DFT results

crystal	symmetry	system	theory	result
MgMnO₃	R3̄, No. 148	-	GGA-PBE	volume 9.9 Å³/atom
rosiaite-type SrSb₂O₆	-	-	HSE	theoretical least direct gap 5.14 eV; density 5.43 g/cm³; energy above competing phases -127 meV/atom
Tl₃Ni₂MnCl₉	R3̄m, No. 166	-	r2SCAN+U+rVV10	net moment 0.00 μB/atom
HgNi₂Te₃	P3̄m1, No. 164	-	r2SCAN+rVV10	density 8.67 g/cm³; energy above competing phases -18 meV/atom; cohesive energy 3.23 eV/atom; states at Fermi level 0.23 per eV per atom
Cs₅Co₂F₁₂	P4/m, No. 83	-	r2SCAN+U	density 4.27 g/cm³; energy above competing phases 14 meV/atom
Sc₂AsS	P4/mmm, No. 123	-	r²SCAN	volume 19.1 Å³/atom
CsFeHgAs	P4/nmm, No. 129	-	r²SCAN	density 6.71 g/cm³; energy above competing phases 4 meV/atom; cohesive energy 2.52 eV/atom; states at Fermi level 0.49 per eV per atom
Mn₂O₇	Cmm2, No. 35	non-spin-polarized	GGA-PBE	energy of formation -1.09 eV/atom
ScMn2Ga3	P4/mmm	-	r²SCAN	net moment 0.00 μB/atom
V₂SI₂	I4/mmm, No. 139	-	a test of r2SCAN+rVV10's magnetic order (no splitting calculated)	mean altermagnetic splitting in HSE06 0.000 eV
LaPtAu	Pnma, No. 62	-	r2SCAN+rVV10	bulk modulus 111 GPa
CoFeSe4	P2/m	-	r²SCAN	shear modulus 74 GPa; Young's modulus 181 GPa